Formula  System  Theory  Remark  Result
reaction Ru(dmpd)2* → Ru(dmpd)* + dmpd* on Ru(0001) precovered with 5.0 H per nm²  1.59 nm² cell, dmpd: 2,4-dimethylpentadienyl  RPBE//rev-vdW-DF2  the barrier may be far too high, as the path may not begin at the reactant's lowest pose; the search may have missed a lower arrangement of the layer; DFT didn't follow the whole path; the saddle is mainly another motion than the bond's breaking; the reactant is unbound in this method, so this means little  forward activation barrier from the adsorbed reactant 1.11 eV
N2(ads) → 2 N(ads) on Ir(100)  -  rev-vdW-DF2  this method missed its lab check  forward activation barrier from the adsorbed reactant 1.15 eV; energy of the activated complex relative to the reactant in the gas phase 0.45 eV
bond-breaking step that turns adsorbed Hf(NH3)F into adsorbed Hf(NH3) plus fluorine adatom on Hf/N-terminated HfN(100)  -  r²SCAN+rVV10//rev-vdW-DF2  the same calculation in rev-vdW-DF2 missed its lab check  forward activation barrier from the adsorbed reactant 0.94 eV
PO(a) → O(a) + P(a) dissociation step on the Rh(100) facet  -  rev-vdW-DF2  this method missed its lab check  forward activation barrier from the adsorbed reactant 1.51 eV
reaction Ni(tmeda)Cl2* → Ni(tmeda)Cl* + Cl* on Ni/Si-terminated NiSi(111) precovered with 2.6 Si per nm²  1.54 nm² cell, tmeda: tetramethylethylenediamine  optB88-vdW//rev-vdW-DF2  the same calculation in rev-vdW-DF2 missed its lab check on clean surfaces' barriers; an adsorbed state may be short-lived; the surface itself rearranges; further bonds break past the saddle  forward activation barrier from the adsorbed reactant 0.17 eV
CH3OH(ads) → CH3O(ads) + H(ads) on Mo(321) at a C6H6 precoverage of 1.2 nm⁻²  periodic surface cell of 1.67 square nanometres  optB88-vdW//rev-vdW-DF2  the same calculation in rev-vdW-DF2 missed its lab check on clean surfaces' barriers  forward activation barrier from the adsorbed reactant 0.35 eV; ETS − E(separately adsorbed products) 2.20 eV
Al3Ti(110) surface reaction TiI4* → TiI3* + I* (Al-terminated slab, 17.1 at./nm² of preadsorbed Al)  periodic surface cell of 1.4 square nanometres  rev-vdW-DF2  this method missed its lab check on clean surfaces' barriers; an adsorbed state may be short-lived; it may split as it lands; the saddle has no imaginary mode on a rigid slab  forward activation barrier from the adsorbed reactant 0.02 eV
reaction Si3H8* → SiH3SiH2* + SiH3* on Si-terminated PtSi(011) (axes b < a < c) precovered with 6.3 Cl per nm²  periodic surface cell of 1.58 square nanometres  r²SCAN+rVV10//rev-vdW-DF2  the same calculation in rev-vdW-DF2 missed its lab check on clean surfaces' barriers  forward activation barrier from the adsorbed reactant 1.97 eV; energy of the activated complex relative to the reactant in the gas phase 1.60 eV
surface reaction Ru(cyclo[CH2CHCHCHCHCH])(CO)3(ads) → Ru(CO)3(ads) + cyclo[CH2CHCHCHCHCH](ads) on RuAl(110) with Al/Ru termination  -  rev-vdW-DF2  this method missed its lab check; a ligand is bound by another atom than usual; an earlier saddle may be higher  forward activation barrier from the adsorbed reactant 0.29 eV
reaction Si3H8* → SiH3SiHSiH3* + H* on Si-terminated tetragonal MoSi2(112) precovered with 3.6 (Cp) per nm²  periodic surface cell of 1.65 square nanometres  rev-vdW-DF2  this method missed its lab check on clean surfaces' barriers; the barrier may be too high, as the path starts above the reactants' lowest state; the layer rearranges into a higher form than its reference, and a lower one may exist; the search may have missed a lower arrangement of the layer  forward activation barrier from the adsorbed reactant 1.35 eV; energy of the activated complex relative to the reactant in the gas phase 0.94 eV
reaction Cu(hfac)(cod)* → Cu(CF3C(O)CC(CF3)O)(cod)* + H* on Al/Cu-terminated η2-CuAl(001) (axes b < c < a)  cod: 1,5-cyclooctadiene, hfac: hexafluoroacetylacetonate  rev-vdW-DF2  this method missed its lab check; an adsorbed state has a lower form, perhaps behind a barrier; it probably has a faster way to split  forward activation barrier from the adsorbed reactant 2.42 eV